Computed values

Q: What does r2SCAN on HSE06 geometries give for Ir on Ti's site in rutile TiO2 [P42/mnm] (charge 0, spin 1/2, about C2h symmetry, nucleus: Ir with 6 O at 1.96 to 2.02 Å, part of the defect and with the most spin) (remark: transition-metal guests' couplings missed their lab check; the orbital term is left out, and may be large; the isotropic part lacks core polarization; in a test radical the isotropic part was over 25% off the all-electron value)?
A: The axial ¹⁹³Ir hyperfine coupling b (A∥ = a + 2b) is -17.2 MHz.